| formula | symmetry | case | method | result |
|---|---|---|---|---|
| C2HgN2S2 | #14 | - | MACE-MPA-0+D3(BJ) (machine-learned potential) | lowest zone-centre optic mode frequency (negative when imaginary) 22.99 cm^-1 |
| Co4Rh | I4/m | +1% biaxial strain in the (001) plane | DFT (PBEsol) | lowest zone-centre optic mode frequency (negative when imaginary) 162.9 cm^-1 |
| ScZr3O | Pm-3m | - | r2SCAN meta-GGA | lowest zone-centre optic mode frequency (negative when imaginary) 128.1 cm^-1 |
| Bi4Se7Sn | #164 | - | r2SCAN+rVV10 | lowest zone-centre optic mode frequency (negative when imaginary) 15.70 cm^-1 |
| KCa2InCl6 | R3 | - | DFT (PBEsol) | lowest zone-centre optic mode frequency (negative when imaginary) 51.80 cm^-1; mean clamped-ion dielectric constant 3.121; long-wavelength refractive index n_∞ averaged over polarisation directions 1.766; optical birefringence (extraordinary minus ordinary) -0.024 |
| ordered ScTe0.5S0.5 | #160 | +1% isotropic strain within the (11-20) plane | PET-OMat-S (machine-learned potential) | lowest zone-centre optic mode frequency (negative when imaginary) 133.2 cm^-1 |
| CoMnNiZn | #216 | - | DFT (PBEsol) | lowest zone-centre optic mode frequency (negative when imaginary) 218.0 cm^-1 |
| BiGa2O8Sb | #65 | - | BEEF-vdW | lowest zone-centre optic mode frequency (negative when imaginary) 93.62 cm^-1 |